First-principles data

With HSE06, we obtain for Ni3Fe4(PO4)6 (P-1) a calculated band gap of 3.5 eV.

With HSE06, we obtain for CsK2CdBr5 (I4/mcm) a calculated band gap of 4.0 eV.

With r2SCAN+U+rVV10, we obtain for strontium vanadium iodide (SrVI4) (C2/m) an in-plane electron mass of 1.8 mₑ, a m*_DOS (electrons) of 6.2 mₑ, a conduction-band effective DOS at 300 K of 3.9e+20 cm^-3, a ΔE to next CB (same spin) of 0.03 eV, an energy separation to the opposite-spin conduction band minimum of 0.36 eV and a hole effective mass m_p* of 4.4 mₑ.

With r2SCAN, we obtain for chromium cobalt boride (CrCoB3) (Cmcm) a Cr 3d orbital occupancy per atom of 5.1, a DOS-weighted average of E − E_F over occupied Cr 3d states of -2.95 eV, a Co 3d orbital occupancy per atom of 7.8, a DOS-weighted average of E − E_F over occupied Co 3d states of -2.38 eV, a B 2p orbital occupancy per atom of 2.6 and a DOS-weighted average of E − E_F over occupied B 2p states of -5.92 eV.

With r2SCAN+rVV10, we obtain for barium zirconium selenide (Pm-3m) an energy separation between the two highest valence bands of 0.00 eV.

With HSE06, we obtain for sodium calcium antimonide (NaCaSb) (P-62m) a calculated band gap of 1.5 eV.

With r2SCAN+rVV10, we obtain for C10H13NOS (P-1) a size of the N NMR quadrupolar coupling C_Q of 3.51 MHz, a frequency of the uppermost N NQR line of 3.06 MHz, a sulfur electric field gradient (V_zz) of 20.1 ×10²¹ V/m², a η_Q(S) of 0.73, a size of the S NMR quadrupolar coupling C_Q of 33.6 MHz and a frequency of the uppermost S NQR line of 18.2 MHz.

With r2SCAN, we obtain for silver magnesium fluoride (Ag2MgF5) (Pbcn) a magnetic moment of 0.1 Bohr magnetons per atom.